When the reaction MoCl5 → MoCl4* + Cl* (dissociative adsorption) on clean W(110) (1.13 nm² cell) is calculated with r2SCAN+rVV10, the zero-point vibrational contribution to ΔE$_{ads}$ in the pre-reaction state is 0.02 eV and the ZPE correction to the reaction energy, separated reactants → product is 0.02 eV.
We ran r2SCAN+rVV10 on the reaction Al(CH3)3(g) → Al(CH3)2* + CH3* (dissociative adsorption) at two neighbouring atoms of a step's edge (bare C and bare C) on H-covered 4H-SiC(0001) with bilayer steps, apart from the reacting sites (2.62 nm² cell) and found that its zero-point vibrational contribution to ΔE$_{ads}$ in the pre-reaction state is 0.00 eV and its ZPE correction to the reaction energy, separated reactants → product is 0.12 eV.
When the etch step (*Si)2(*SiH)SiH + H2O2(g) → (*Si)2SiH(OH) + *SiH(OH) (H2O2 breaking the Si-Si dimer bond) on (2×1) Si(100) with H on every dimer atom, one each (1.18 nm² cell) is calculated with r2SCAN+rVV10, the change in zero-point energy on adsorption, before reaction is 0.03 eV.
When the reaction Hf-N-H* + WF6 → Hf-N-WF5* + HF (next cycle's ligand exchange; following N-H* + HfCl4 → N-HfCl3* + HCl and then N-HfCl3* + NH3 → N-HfCl2(NH2)* + HCl and then N-HfCl2(NH2)* + NH3 → N-HfCl(NH2)2* + HCl and then N-HfCl(NH2)2* + NH3 → N-Hf(NH2)3* + HCl; the grafted Hf is bonded to one N and two NH2 of the surface) on β-Si$_{3}$N$_{4}$ (0001) surface with NH$_{2}$ and NH densities of 6.0 and 6.0 nm⁻², respectively (1.50 nm² cell) is calculated with r2SCAN+rVV10, the zero-point vibrational contribution to ΔE$_{ads}$ in the pre-reaction state is 0.10 eV.
When the reaction ZnEt2 → ZnEt* + Et* (dissociative adsorption) on bare Cu(111) (0.88 nm² cell) is calculated with r2SCAN+rVV10, the zero-point vibrational contribution to ΔE$_{ads}$ in the pre-reaction state is -0.04 eV and the ZPE correction to the reaction energy, separated reactants → product is -0.03 eV.
We ran r2SCAN+rVV10 on the reaction O-H* + InCl3 → O-InCl2* + HCl (first ligand exchange) on OH-terminated β-Ga$_{2}$O$_{3}$(010) with 5.8 terminal OH/nm² plus 5.8 bridging OH/nm² (1.37 nm² cell) and found that its zero-point vibrational contribution to ΔE$_{ads}$ in the pre-reaction state is 0.05 eV and its zero-point energy correction to the reaction energy from the separated reactants to the separated products is -0.13 eV.
We ran r2SCAN+rVV10 on the reaction Ga(CH3)3(g) → Ga(CH3)2* + CH3* (dissociative adsorption; Ga(CH3)2 goes to the Ge atom and CH3 to the Si atom) at the two atoms of one dimer (bare Si and bare Ge) on H-terminated Si(001)-(2×1) except at the reaction site (2.36 nm² cell) and found that its zero-point vibrational contribution to ΔE$_{ads}$ in the pre-reaction state is 0.04 eV and its ZPE correction to the reaction energy, separated reactants → product is 0.08 eV.
When the reaction B2H6(g) → BH3* + BH3(g) (dissociative adsorption) at two bonded surface atoms (bare Ge and bare Ge) on otherwise H-covered Ge(110) (1.36 nm² cell) is calculated with r2SCAN+rVV10, the zero-point vibrational contribution to ΔE$_{ads}$ in the pre-reaction state is 0.03 eV and the zero-point energy correction to the reaction energy from the separated reactants to the separated products is -0.20 eV.
We ran r2SCAN+rVV10 on the reaction O-H* + Hf(NEtMe)4 → O-Hf(NEtMe)3* + HNEtMe (first ligand exchange) on hydroxylated monoclinic-phase ZrO$_{2}$ (-111), bridging OH site density 4.5 per nm² (1.33 nm² cell) and found that its zero-point vibrational contribution to ΔE$_{ads}$ in the pre-reaction state is 0.02 eV and its zero-point energy correction to the reaction energy from the separated reactants to the separated products is 0.01 eV.
We ran r2SCAN+rVV10 on the etch step CF4(g) → CF3 (on 1 Ni and 1 O) + F (on 1 Ni) (CF4 breaking its C-F bond) on clean NiO(100) (1.38 nm² cell) (remark: no Hubbard U) and found that its change in zero-point energy on adsorption, before reaction is 0.02 eV and its ZPE correction to the reaction energy (separated reactants → product) is 0.01 eV.
We ran r2SCAN+rVV10 on the etch step (*O)3Ti(OH) + HCl(g) → (*O)3TiCl + H2O(g) (HCl replacing OH; Ti in place of the reacting Si atom) on hydroxylated (101) face of α-cristobalite (SiO$_{2}$) bearing 4.9 Q³ silanols per nm² (1.63 nm² cell) and found that its vibrational zero-point correction to ΔE$_{ads}$ of the unreacted molecule is 0.06 eV and its zero-point energy correction to the reaction energy from separated reactants to separated products is 0.06 eV.
We ran r2SCAN+rVV10 on the reaction H2(g) + C2H5* → H* + C2H6(g) (exchange with a surface group; the molecule's H atom bonds to the surface group's C atom, and the rest of the molecule stays on the surface) at a surface Al atom on otherwise H-covered AlN(0001) (H on three top atoms in four, a neighbouring Al bears H, 1.00 nm² cell) and found that its zero-point vibrational contribution to ΔE$_{ads}$ in the pre-reaction state is 0.11 eV and its zero-point energy correction to the reaction energy from the separated reactants to the separated products is 0.19 eV.